DFT results

[r²SCAN] substitutional S on the Al site at the Σ3 (111)[1-10] symmetric tilt grain boundary of CsCl-type IrAl, one solute atom per 0.62 nm² (remark: not checked against measurements): segregation energy from a substitutional site in bulk IrAl (negative if bound) (most stable site) = -2.22 eV
[r²SCAN] Si substituting for Al at the metastable form of the coincidence interface of IrAl(110) with O-terminated α-quartz SiO2(0001), substituting on the most open Al site, one solute atom per 1.27 nm², matched at 10:6 surface cells, rotated by 0°, SiO2 strained by 1.4% and -0.6% (remark: not checked against measurements; an idealized interface, with no sites tried inside the SiO2; the partner has distorted; the clean interface may be only metastable; the host has moments that may be an artifact): segregation energy from a substitutional site in bulk IrAl (negative if bound) = -0.99 eV